Simulation summary

[G0W0@ωB97X-D3(BJ)//ωB97X-D3(BJ)] gaseous In(EtCp)Me, name: (ethylcyclopentadienyl)(methyl)indium (remark: not checked against measurements): negative of the energy of occupied level 19 relative to vacuum, counted from the highest, degenerate levels grouped = 21.9 eV, negative of the energy of occupied level 20 relative to vacuum, counted from the highest, degenerate levels grouped = 23.7 eV, negative of the energy of occupied level 21 relative to vacuum, counted from the highest, degenerate levels grouped = 24.5 eV, negative of the energy of occupied level 22 relative to vacuum, counted from the highest, degenerate levels grouped = 26.5 eV
[G0W0@ωB97X-D3(BJ)//ωB97X-D3(BJ)] gaseous Ir(C5Me5)(cod), name: (1,5-cyclooctadiene)(pentamethylcyclopentadienyl)iridium (remark: not checked against measurements): negative of the energy of occupied level 19 relative to vacuum, counted from the highest, degenerate levels grouped = 14.9 eV, negative of the energy of occupied level 20 relative to vacuum, counted from the highest, degenerate levels grouped = 15.4 eV, negative of the energy of occupied level 21 relative to vacuum, counted from the highest, degenerate levels grouped = 16.0 eV, negative of the energy of occupied level 22 relative to vacuum, counted from the highest, degenerate levels grouped = 16.5 eV, negative of the energy of occupied level 23 relative to vacuum, counted from the highest, degenerate levels grouped = 16.9 eV, negative of the energy of occupied level 24 relative to vacuum, counted from the highest, degenerate levels grouped = 17.5 eV
[G0W0@ωB97X-D3(BJ)//ωB97X-D3(BJ)] gaseous NiH(acac), name: (acetylacetonato)hydridonickel (remark: not checked against measurements): negative of the energy of occupied level 19 relative to vacuum, counted from the highest, degenerate levels grouped = 13.4 eV, negative of the energy of occupied level 20 relative to vacuum, counted from the highest, degenerate levels grouped = 14.0 eV, negative of the energy of occupied level 21 relative to vacuum, counted from the highest, degenerate levels grouped = 14.0 eV, negative of the energy of occupied level 22 relative to vacuum, counted from the highest, degenerate levels grouped = 14.3 eV, negative of the energy of occupied level 23 relative to vacuum, counted from the highest, degenerate levels grouped = 14.4 eV, negative of the energy of occupied level 24 relative to vacuum, counted from the highest, degenerate levels grouped = 14.5 eV
[G0W0@ωB97X-D3(BJ)//ωB97X-D3(BJ)] gaseous TaCl4(NHMe), name: tetrachloro(methylamido)tantalum (remark: not checked against measurements): negative of the energy of occupied level 19 relative to vacuum, counted from the highest, degenerate levels grouped = 27.9 eV
[G0W0@ωB97X-D3(BJ)//ωB97X-D3(BJ)] gaseous Fe(acac)3, name: tris(acetylacetonato)iron (remark: not checked against measurements): negative of the energy of occupied level 19 relative to vacuum, counted from the highest, degenerate levels grouped = 14.0 eV, negative of the energy of occupied level 20 relative to vacuum, counted from the highest, degenerate levels grouped = 14.2 eV, negative of the energy of occupied level 21 relative to vacuum, counted from the highest, degenerate levels grouped = 14.3 eV, negative of the energy of occupied level 22 relative to vacuum, counted from the highest, degenerate levels grouped = 14.6 eV, negative of the energy of occupied level 23 relative to vacuum, counted from the highest, degenerate levels grouped = 14.6 eV, negative of the energy of occupied level 24 relative to vacuum, counted from the highest, degenerate levels grouped = 14.7 eV
[G0W0@ωB97X-D3(BJ)//ωB97X-D3(BJ)] gaseous CoMe2, name: dimethylcobalt (remark: not checked against measurements): negative of the energy of occupied level 19 relative to vacuum, counted from the highest, degenerate levels grouped = 21.4 eV
[G0W0@ωB97X-D3(BJ)//ωB97X-D3(BJ)] gaseous TaCl3(OEt), name: trichloro(ethoxo)tantalum (remark: not checked against measurements): negative of the energy of occupied level 19 relative to vacuum, counted from the highest, degenerate levels grouped = 24.5 eV, negative of the energy of occupied level 20 relative to vacuum, counted from the highest, degenerate levels grouped = 24.8 eV, negative of the energy of occupied level 21 relative to vacuum, counted from the highest, degenerate levels grouped = 31.4 eV
[G0W0@ωB97X-D3(BJ)//ωB97X-D3(BJ)] gaseous Mo(PhEt), name: (ethylbenzene)molybdenum (remark: not checked against measurements): negative of the energy of occupied level 19 relative to vacuum, counted from the highest, degenerate levels grouped = 20.3 eV, negative of the energy of occupied level 20 relative to vacuum, counted from the highest, degenerate levels grouped = 22.8 eV, negative of the energy of occupied level 21 relative to vacuum, counted from the highest, degenerate levels grouped = 24.3 eV, negative of the energy of occupied level 22 relative to vacuum, counted from the highest, degenerate levels grouped = 25.7 eV
[G0W0@ωB97X-D3(BJ)//ωB97X-D3(BJ)] gaseous ZrCl3(dmp), name: trichloro(3-dimethylaminopropyl)zirconium (remark: not checked against measurements): negative of the energy of occupied level 19 relative to vacuum, counted from the highest, degenerate levels grouped = 22.6 eV, negative of the energy of occupied level 20 relative to vacuum, counted from the highest, degenerate levels grouped = 23.7 eV, negative of the energy of occupied level 21 relative to vacuum, counted from the highest, degenerate levels grouped = 23.9 eV, negative of the energy of occupied level 22 relative to vacuum, counted from the highest, degenerate levels grouped = 24.1 eV, negative of the energy of occupied level 23 relative to vacuum, counted from the highest, degenerate levels grouped = 25.1 eV, negative of the energy of occupied level 24 relative to vacuum, counted from the highest, degenerate levels grouped = 29.8 eV
[G0W0@ωB97X-D3(BJ)//ωB97X-D3(BJ)] gaseous InMe(OAc), name: (acetato)(methyl)indium (remark: not checked against measurements): negative of the energy of occupied level 19 relative to vacuum, counted from the highest, degenerate levels grouped = 24.5 eV, negative of the energy of occupied level 20 relative to vacuum, counted from the highest, degenerate levels grouped = 30.0 eV, negative of the energy of occupied level 21 relative to vacuum, counted from the highest, degenerate levels grouped = 33.0 eV
[G0W0@ωB97X-D3(BJ)//ωB97X-D3(BJ)] gaseous YCl2(NHtBu), name: (tert-butylamido)dichloroyttrium (remark: not checked against measurements): negative of the energy of occupied level 19 relative to vacuum, counted from the highest, degenerate levels grouped = 27.2 eV, negative of the energy of occupied level 20 relative to vacuum, counted from the highest, degenerate levels grouped = 33.1 eV
[G0W0@ωB97X-D3(BJ)//ωB97X-D3(BJ)] gaseous Mo(NtBu)(NMe2)2, name: (tert-butylimido)bis(dimethylamido)molybdenum (remark: not checked against measurements; a ground state's spin is unsure): negative of the energy of occupied level 19 relative to vacuum, counted from the highest, degenerate levels grouped = 17.4 eV, negative of the energy of occupied level 20 relative to vacuum, counted from the highest, degenerate levels grouped = 20.0 eV, negative of the energy of occupied level 21 relative to vacuum, counted from the highest, degenerate levels grouped = 22.2 eV, negative of the energy of occupied level 22 relative to vacuum, counted from the highest, degenerate levels grouped = 22.7 eV, negative of the energy of occupied level 23 relative to vacuum, counted from the highest, degenerate levels grouped = 22.8 eV, negative of the energy of occupied level 24 relative to vacuum, counted from the highest, degenerate levels grouped = 26.4 eV
[G0W0@ωB97X-D3(BJ)//ωB97X-D3(BJ)] gaseous Ru(acac)2(CO)2, name: bis(acetylacetonato)dicarbonylruthenium (remark: not checked against measurements): negative of the energy of occupied level 19 relative to vacuum, counted from the highest, degenerate levels grouped = 15.0 eV, negative of the energy of occupied level 20 relative to vacuum, counted from the highest, degenerate levels grouped = 15.1 eV, negative of the energy of occupied level 21 relative to vacuum, counted from the highest, degenerate levels grouped = 15.4 eV, negative of the energy of occupied level 22 relative to vacuum, counted from the highest, degenerate levels grouped = 15.6 eV, negative of the energy of occupied level 23 relative to vacuum, counted from the highest, degenerate levels grouped = 15.7 eV, negative of the energy of occupied level 24 relative to vacuum, counted from the highest, degenerate levels grouped = 16.0 eV
[G0W0@ωB97X-D3(BJ)//ωB97X-D3(BJ)] gaseous Sn(NEtMe)3, name: tris(ethylmethylamido)tin (remark: not checked against measurements): negative of the energy of occupied level 19 relative to vacuum, counted from the highest, degenerate levels grouped = 15.6 eV, negative of the energy of occupied level 20 relative to vacuum, counted from the highest, degenerate levels grouped = 16.0 eV, negative of the energy of occupied level 21 relative to vacuum, counted from the highest, degenerate levels grouped = 16.6 eV, negative of the energy of occupied level 22 relative to vacuum, counted from the highest, degenerate levels grouped = 19.0 eV, negative of the energy of occupied level 23 relative to vacuum, counted from the highest, degenerate levels grouped = 19.4 eV, negative of the energy of occupied level 24 relative to vacuum, counted from the highest, degenerate levels grouped = 21.3 eV
[G0W0@ωB97X-D3(BJ)//ωB97X-D3(BJ)] gaseous ZrCl3(NMe2), name: trichloro(dimethylamido)zirconium (remark: not checked against measurements): negative of the energy of occupied level 19 relative to vacuum, counted from the highest, degenerate levels grouped = 38.1 eV
[G0W0@ωB97X-D3(BJ)//ωB97X-D3(BJ)] gaseous CuF(OH), name: fluoro(hydroxo)copper (remark: not checked against measurements): negative of the energy of occupied level 19 relative to vacuum, counted from the highest, degenerate levels grouped = 31.6 eV, negative of the energy of occupied level 20 relative to vacuum, counted from the highest, degenerate levels grouped = 34.5 eV